compound; symmetry; system; functional; remark; result
K₂TaNbO₆; No. 160; Hf-on-Nb substitution, 1 in every 4 substituted; r2SCAN+rVV10; doubtful: it includes the strain energy of another functional's geometry; substitution energy 0.0 eV
BiSbSe₂Te; No. 10; two-dimensional (2D) nanosheet, 2L; LDA; -; EA 4.9 eV
BiSbSeTe₂; -; neutral Sb-on-Bi antisite (next to 3 Se and 3 Te) in a sheet, supercell of 20 atoms; PBE; doubtful; EA 4.9 eV
TiAl₂; -; slab cut parallel to the (001) plane, thickness of about 12 Å, with substitution of the outermost Al by Ge; r2SCAN; -; density of states within about 0.2 eV of the Fermi energy 0.475 states/eV per atom